DFT results

| formula | symmetry | case | theory | remark | result |
|---|---|---|---|---|---|
| Bi1 Co1 Ge1 O5 | #55 | - | r2SCAN+U+rVV10 | - | energy of formation -1.39 eV/atom |
| Rb2CrCl5·H2O | #62 | - | r2SCAN+U | - | computed band gap 3.08 eV |
| Au2GeMoO6 | C2/m | - | r²SCAN | - | density 7.03 g/cm³; energy above competing phases 111 meV/atom; cohesive energy 4.63 eV/atom |
| Pb4 Pd4 V1 Zr3 | #215 | - | r²SCAN | - | energy of formation -0.45 eV/atom |
| Mg6Ni4Mn5O20 | C2 | - | r2SCAN+U | - | bulk modulus 142 GPa |
| Bi1 Co1 Pb9 Pd10 Zr10 | #25 | (011) surface | r²SCAN | - | surface energy 1.52 J/m2 |
| Co2 Cu4 S5 Tl2 | #139 | - | r²SCAN | - | energy of formation -0.33 eV/atom |
| Ga2 Ge1 O8 Si1 Sr1 | #15 | - | r²SCAN | - | energy of formation -2.47 eV/atom |
| Nb1 O4 Pd1 | #13 | - | r²SCAN | - | largest atomic moment 0.54 μB; magnetisation 0.00 T; lead of parallel spins over the best other order -6 meV per magnetic atom |
| Nb2VCrAs4 | P2/m | - | r²SCAN | - | bulk modulus 120 GPa |
| B1 Be1 Ni1 | #62 | - | r²SCAN | - | bulk modulus 226 GPa |
| Mn1 Ni1 O6 Sc2 | #146 | - | r2SCAN+U | the magnetic order is undecided | net moment 0.10 μB/atom |